compound  case  functional  remark  result
substrate-free HfO2 film 6 cation layers thick, cut parallel to the (010) plane of the antipolar Pbca crystal  indices in the a, b, c = 10.0, 5.2, 5.0 Å setting, adsorbate-free  one-shot HSE06 on r2SCAN+rVV10 orbitals and geometries  this method missed its lab check; the k-mesh can miss a band edge  depth of the bulk valence band maximum below the average of the two surface vacuum levels 10.05 eV
vacuum-separated ZrO2 (101) slab containing 8 cation planes and constructed from the non-centrosymmetric orthorhombic structure (space group Pca2_1)  polarized along c, with F⁻ and H⁺ adsorbed on the positive and negative surfaces respectively, each at a coverage of 1 per 37 Å²  HSE06 on r2SCAN+rVV10 geometries  not checked against measurements; sensitive to the arrangement of H; the k-mesh can miss a band edge  ionization energy at the positive polar face 7.53 eV; ionisation energy at the polarisation's negative face 6.78 eV; χ (P⁺ surface) 2.37 eV; electron affinity E_vac − E_C on the side with negative bound polarization charge 1.62 eV; theoretical band gap (counting any surface states) 5.2 eV
a free-standing (001) film of 6 cation layers cut from polar orthorhombic (Pca21) Hf0.5Zr0.5O2  polar axis c, Hf and Zr in alternate planes, at +1.5% biaxial strain, bare, faces named by its polarization as cut  one-shot HSE06 on r2SCAN+rVV10 orbitals and geometries  not checked against measurements; the film left that phase as it relaxed, and what it became depends on the search; the k-mesh can miss a band edge  ionization energy at the positive polar face 8.33 eV; ionisation energy at the polarisation's negative face 8.33 eV; χ (P⁺ surface) 3.11 eV; electron affinity E_vac − E_C on the side with negative bound polarization charge 3.11 eV; theoretical band gap (counting any surface states) 5.2 eV